DFT results

Q: What does PBE0-D3(BJ)/SMD//B3LYP-D4 give for the attack of aqueous HF2⁻, accompanied by NH4⁺, that breaks the Ge–Ge bond of the Ge cluster model Ge(GeH3)2(OH)-GeH3 (3 further explicit waters, etchant at 1 mol/L, its parts already together, direct path with no adduct) (remark: this method missed its lab check; ωB97M-V's barriers for Ge and SiGe are far above those from measured etch rates)?
A: The Gibbs free energy barrier at 25 °C (largest rise from the reactants or any preceding minimum) is 130.2 kJ/mol and the log10 k (Eyring, per bond, k in s⁻¹, 25 °C, 1 M preassociated etchant) is -10.0.